At the r2SCAN+rVV10 level, the reaction Hf* + 4 F* + SiI4(g) → Hf vacancy + HfF3I(g) + SiFI3(g) at a top Hf atom (originally bonded to 6 F) on a-HfF4 (periodic surface cell, 1.39 nm² in area) (remark: this method missed its lab check on which materials etch; one site of one small amorphous model) shows an overall reaction energy per removed atom of 2.74 eV. At the hybrid DFT (HSE06) level, Sb on Zn's site in wurtzite ZnO in P63mc (in its lowest form at each charge) (remark: not checked against measurements) shows a lowest principal value of the defect elastic dipole, q = +3, Fermi energy at the valence-band maximum (expansion positive) of 12.9 eV, a middle of the three eigenvalues of the elastic dipole P, charge state q = +3, Fermi level pinned at the VBM, P > 0 for expansion of 20.7 eV and a largest principal value of the elastic dipole tensor in charge state +3 with the Fermi level at the VBM (positive for lattice expansion) of 20.7 eV. At the r2SCAN-D4/SMD//B3LYP-D4 with 12 explicit outer waters level, the acid dissociation [Ga(C6H5O7)(H2O)3] ⇌ [Ga(C6H5O7)(OH)(H2O)2]⁻ + H⁺ in water (ligand, in any protonation state: citrate) (remark: the same calculation in ωB97M-V/SMD missed its lab check; the method's mean absolute error on like measurements is 2.6 log units) shows an ionisation constant pKa at 25 °C of 1.8. At the RPBE//rev-vdW-DF2 level, the elementary step SiF3N(CH3)2* → N(CH3)2* + SiF3* on CoSi(100) with mixed Co/Si termination (remark: the saddle is mainly another motion than the bond's breaking; the reactant is unbound in this method, so this means little) shows an E_a from the adsorbed reactant of 0.68 eV. At the r2SCAN+rVV10 level, the clean Ti-terminated TiN(111) surface with an adsorbed Mo_5 cluster (unreacted on the surface) (remark: this method missed its lab check; the program warned about an electronic state; the slab's magnetism may be an artefact) shows an energy of the heaped or upright form less the flat-lying form of 1.33 eV. According to RPBE on rescaled r2SCAN geometries, a free-standing 2.28 nm thick (001) film of TaP in No. 109 (thickness: 16 atomic layers, surfaces: nonequivalent, top termination: Ta) (remark: functionals differ widely on its moments) has a largest atomic moment, m_max of 0.48 μ_B, a min. on-site moment μ_min (negative if antiparallel to μ_max) of -0.02 μ_B and a summed site magnetic moments Σm_i per 16-atom cell of 0.48 μ_B. At the r2SCAN ΔSCF on r2SCAN+rVV10 geometries level, an N atom (bonded to H, N and C) of intact adsorbed benzotriazole on bare Si(100) in the p(2×2) buckled-dimer reconstruction (adsorbed at an areal density of 0.85/nm²) (remark: not checked against measurements; less sure, as electrons probably drifted into a level that the hole pulls down) shows a core-level N 1s binding-energy shift (relative to N bonded to H, C and N in gaseous benzotriazole) of -0.01 eV and a final-state (screening) part of the N 1s shift (relative to N bonded to H, C and N in gaseous benzotriazole) of -2.23 eV. At the scalar-relativistic r2SCAN level, a single gas-phase pair of neutral B atoms (lowest electronic state found, interaction energy divided by the bare nuclear Coulomb repulsion) (remark: not checked against measurements) shows a screening function Φ(R = 1.2 Å) of -0.00267 and a screening function Φ(R = 1.3 Å) of -0.00915. According to optB88-vdW//rev-vdW-DF2, C15 HfZn2 (remark: only collinear orders in a small cell were searched) has a net magnetic moment per f.u. of 0.68 μ_B and a largest atomic magnetic moment of 0.56 μ_B. According to r2SCAN ΔSCF, the metal atom (of those within 4 Å) whose 1s level changes most at interstitial H (charge +1) in non-crystalline In-Zn oxide of metal composition In:Zn = 1:2 (remark: not checked against measurements; a learned potential made the glass; without the cell's charged background, about 0.2 eV higher per unit of positive charge) has an In 3d core-level shift (CLS) averaged over 4 In sites and referenced to the mean In binding energy in the defect-free film of 0.20 eV, a minimum In 3d core-level binding-energy shift over 4 In sites (relative to the In mean in the defect-free film) of -0.02 eV and an In 3d core-level binding energy shift relative to the In average in the defect-free film (maximum over 4 sites where the atom is In) of 0.46 eV. At the r2SCAN+rVV10 level, a single Ti atom adsorbed on Pt(111) (remark: the program warned about an electronic state) shows a nearest-neighbour distance to Pt at the saddle point for the most facile hop of 2.27 angstrom, a h_TS of the easiest hop (zero at the clean surface's outermost atom) of 1.63 angstrom, a net Bader charge at the saddle point of the lowest-energy hopping path of 1.46 e and a magnitude of the adatom's Hirshfeld spin moment at the transition state of the lowest-barrier hop of 0.00 μ_B. According to rev-vdW-DF2 with spin-orbit coupling, 3-layer MoSe2 with AbA BcB AbA stacking (sites labeled bottom to top, uppercase for anions, carriers induced equally by top and bottom gates, Fermi-Dirac occupations at 300 K, frozen geometry) (remark: not checked against measurements) has a share of the doped holes in layer 1 from the bottom at p_2D = 3×10¹³ cm⁻² of 0.22, a share of the doped holes in layer 2 from the bottom at p_2D = 3×10¹³ cm⁻² of 0.56, a share of the doped holes in layer 3 from the bottom at p_2D = 3×10¹³ cm⁻² of 0.22, a share of the doped holes in layer 1 from the bottom at p_2D = 1×10¹³ cm⁻² of 0.20, a share of the doped holes in layer 2 from the bottom at p_2D = 1×10¹³ cm⁻² of 0.60 and a share of the doped holes in layer 3 from the bottom at p_2D = 1×10¹³ cm⁻² of 0.20.